Computed values

When Sr₂AlNbO₆ (space group #123) (uniaxial strain ∥ [100]: +1.5%) is calculated with GGA-PBEsol (remark: doubtful), the CBM effective mass is 0.40 m0.
We ran GGA-PBEsol on B20 CoSi (space group P213) and found that its cell volume per atom is 10.6 Å3/atom.
We ran PBE+U on TlInV₄O₉ (space group #12) and found that its a is 19.54 Å, its unit cell dimension b is 3.885 Å, its c is 11.90 Å and its lattice parameter β (conventional cell) is 109.4 °.
We ran MACE-MPA-0 (machine-learned potential) on HfSn₂GeO₈ (space group #47) (remark: without LO-TO splitting) and found that its highest phonon wavenumber at q = 0 (without LO–TO splitting) is 788 cm⁻¹.
When a sheet of Ti2Cl3Br3 (+0.5% biaxial strain in its plane) is calculated with PBE+rVV10L (remark: doubtful), the EA is 5.01 eV.
We ran PET-MAD-S 1.6 (machine-learned potential) on AgInAsCl (space group #156) (ε_biax = +1% in the (0001) plane) and found that its strain energy is 1.322 meV atom⁻¹ and its mean in-plane stress σ_∥ (positive = tensile) is 0.753 GPa.
When SrV3O7 (space group Pmmn) is calculated with r²SCAN, the maximum spin magnetic moment on a single atom is 1.050 Bohr magnetons.
We ran HSE on Hf3ZrSe8 (space group C2/m) (+2% biaxial strain in the (100) plane, other dimensions held) and found that its computed smallest direct gap is 1.370 eV.
When NaLi₂VF₈ (space group #63) is calculated with r²SCAN, the magnetic moment is 0.00 Bohr magnetons per atom.
We ran GGA-PBE on Y₂TaNO₈ (space group #8) and found that its density ρ is 5.424 g cm⁻³, its mean nearest-neighbour (NN) spacing is 1.830 Å, its a is 14.98 Å, its unit cell dimension b is 3.560 Å, its c is 5.752 Å and its lattice parameter β (conventional cell) is 91.43 °.
When Cd₂Zn₂Se₃Te (space group #8) (ε_biax = -4.5% in the (001) plane) is calculated with Stillinger-Weber (force field), the cell volume per atom is 25.2 Å3/atom.
We ran GGA-PBEsol on Pd₆Ge₂Si (space group #174) and found that its bulk modulus B_0 is 179 GPa.
We ran MACE-MPA-0+D3(BJ) (machine-learned potential) on Zr3Si3N8 (space group R3) (+1% uniaxial strain along [0001]) and found that its strain energy is 0.826 meV atom⁻¹ and its uniaxial normal stress (compression negative) is 2.259 GPa.
When Cs₄PbSnSe₆ (space group #8) (ε_biax = +2% in the (001) plane) is calculated with SCAN, the computed VBM–CBM gap is 1.30 eV.
We ran GFN1-xTB (tight binding) on wurtzite BeSe (ε_biax = +1.5% in the (0001) plane) and found that its cell volume per atom is 17.5 Å3/atom.
When PbSiGe₂ (space group #115) is calculated with MACE-MPA-0 (machine-learned potential), the modulus of rigidity (Hill average) is 16.36 GPa, the E_Hill is 43.41 GPa, the elastic stiffness constant C11 is 64.44 GPa, the elastic stiffness constant C12 is 25.14 GPa, the elastic stiffness constant C13 is 34.25 GPa and the elastic stiffness constant C33 is 60.30 GPa.